## CF3COOH adsorbed on the (0001) face of β-Si3N4 carrying 6.0 × 10¹⁴ cm⁻² NH2 and 6.0 × 10¹⁴ cm⁻² NH, coverage 0.67 per nm², reacted: split into C2O2F3 (unbound) and H (on N), 1 O-H bond opened
RPBE-D3//r2SCAN+rVV10 results
remark: not checked against measurements
reactive adsorption energy E_ads vs. gas-phase adsorbate (more negative = stronger binding): -1.13 eV

## adsorbed XeF2 on Si(110):H with every surface Si site bearing one H, coverage 0.80 per nm², reacted: split into Xe (unbound) and 2 × F (on Si), 2 Xe-F bonds opened
ωB97M-V//r2SCAN+rVV10 results
remark: not checked against measurements; other products may be lower
reactive adsorption energy E_ads vs. gas-phase adsorbate (more negative = stronger binding): -6.67 eV

## SiCl4 adsorbed on fluorinated bixbyite Y2O3(111) with 3.1 bridging F per nm², coverage 0.52 per nm², reacted: split into SiCl3 (on O and Y) and Cl (on Y), 1 Si-Cl bond opened
RPBE-D3//r2SCAN+rVV10 results
remark: not checked against measurements; other products may be lower
reactive adsorption energy E_ads vs. gas-phase adsorbate (more negative = stronger binding): -2.65 eV

## trisilylamine adsorbed on bare amorphous InGaZnO4, coverage 0.86 per nm², reacted: split into Si3NH8 (on O and Zn) and H (on Ga), 1 Si-H bond opened
r2SCAN+rVV10 results
remark: not checked against measurements; one small patch, and a learned potential made the glass; other products may be lower
reactive adsorption energy E_ads vs. gas-phase adsorbate (more negative = stronger binding): -3.01 eV

## AlEt3 adsorbed on Ge(100)-(2×1), with one Cl on each dimer atom, coverage 0.78 per nm², reacted: split into AlC4H10Cl (with Cl from the surface, on Cl) and C2H5 (on Ge), 1 Al-C bond opened
rev-vdW-DF2//r2SCAN+rVV10 results
remark: not checked against measurements; counts from the monomer, though the vapour can be largely dimers; other products may be lower
reactive adsorption energy E_ads vs. gas-phase adsorbate (more negative = stronger binding): -1.88 eV

## adsorbed Cl2 on bare Ta(110), coverage 0.81 per nm², reacted: split into 2 × Cl (on Ta), 1 Cl-Cl bond opened
vdW-DF2 results
remark: the same calculation in r2SCAN+rVV10 missed its lab check
reactive adsorption energy E_ads vs. gas-phase adsorbate (more negative = stronger binding): -6.13 eV

## InEt3 adsorbed on bare wurtzite ZnO(10-10), coverage 0.75 per nm², reacted: split into InC4H10 (on O) and C2H5 (on Zn), 1 In-C bond opened
ωB97M-V//r2SCAN+rVV10 results
remark: not checked against measurements; other products may be lower
reactive adsorption energy E_ads vs. gas-phase adsorbate (more negative = stronger binding): -2.42 eV

## adsorbed RuO4 on bare Ir(111), coverage 0.98 per nm², reacted: split into RuO3 (on Ir) and O (on Ir), 1 Ru-O bond opened
rev-vdW-DF2 results
remark: the same calculation in r2SCAN+rVV10 missed its lab check; other products may be lower
reactive adsorption energy E_ads vs. gas-phase adsorbate (more negative = stronger binding): -3.13 eV

## HF on the bare (110) surface of rutile SnO2, coverage 0.78 per nm², reacted: split into F (on Sn) and H (on O), 1 F-H bond opened
r2SCAN+rVV10 results
remark: not checked against measurements; depends on the slab's thickness
reactive adsorption energy E_ads vs. gas-phase adsorbate (more negative = stronger binding): -2.29 eV

## AsH3/(2×1)-O/Mo(110) with half a monolayer of threefold-site O, coverage 0.89 per nm², reacted: split into AsH (on Mo) and 2 × H (on Mo), 2 As-H bonds opened
rev-vdW-DF2 results
remark: not checked against measurements; other products may be lower
reactive adsorption energy E_ads vs. gas-phase adsorbate (more negative = stronger binding): -1.88 eV

## SiH3(NMe2) adsorbed on bare θ-TaN(0001), ending in Ta, coverage 1.12 per nm², reacted: split into SiH2 (on Ta), H (on Ta) and C2H6N (on Ta), 1 Si-H and 1 Si-N bonds opened
vdW-DF2 results
remark: the same calculation in r2SCAN+rVV10 missed its lab check; the surface is metastable, as it has a lower form; other products may be lower
reactive adsorption energy E_ads vs. gas-phase adsorbate (more negative = stronger binding): -3.45 eV

## adsorbed Mn2(CO)10 on bare Cu(111), coverage 0.67 per nm², reacted: split into 2 × MnC5O5 (on Cu), 1 Mn-Mn bond opened
vdW-DF2 results
remark: the same calculation in r2SCAN+rVV10 missed its lab check; other products may be lower
reactive adsorption energy E_ads vs. gas-phase adsorbate (more negative = stronger binding): -0.67 eV

## Mo(NMe2)4 adsorbed on bare RuO2(110), coverage 0.85 per nm², reacted: split into MoC6H18N3 (on O and Ru) and C2H6N (on Ru), 1 Mo-N and 1 C-H bonds opened and 1 N-H bond formed
r2SCAN+rVV10 results
remark: this method missed its lab check; the slab's magnetism is unchecked; the slab's magnetism is probably much exaggerated; other products may be lower
reactive adsorption energy E_ads vs. gas-phase adsorbate (more negative = stronger binding): -6.00 eV

## SiHMe3 adsorbed on fluorinated β-Ga2O3(010), with 2.9 terminal F and 8.7 bridging F per nm², coverage 0.73 per nm², reacted: split into SiC3H9 (on F) and H (on Ga), 1 Si-H bond opened
RPBE-D3//r2SCAN+rVV10 results
remark: not checked against measurements; the surface is metastable, as it has a lower form; other products may be lower
reactive adsorption energy E_ads vs. gas-phase adsorbate (more negative = stronger binding): -1.61 eV

## CF2 adsorption on fluorinated monoclinic HfO2(001), bridging F coverage 7.6 nm⁻², coverage 0.95 per nm², reacted: split into CF (on Hf and O) and F (on Hf), 1 C-F bond opened
r2SCAN+rVV10 results
remark: not checked against measurements; one of several forms of this termination; the surface is metastable, as it has a lower form; other products may be lower
reactive adsorption energy E_ads vs. gas-phase adsorbate (more negative = stronger binding): -2.90 eV

## Al(CH3)2Cl/GaN(10-10) (clean surface), coverage 1.01 per nm², reacted: split into AlCH3Cl (on Ga and N) and CH3 (on Ga), 1 Al-C bond opened
RPBE-D3//r2SCAN+rVV10 results
remark: not checked against measurements; counts from the monomer, though the vapour can be largely dimers; other products may be lower
reactive adsorption energy E_ads vs. gas-phase adsorbate (more negative = stronger binding): -3.23 eV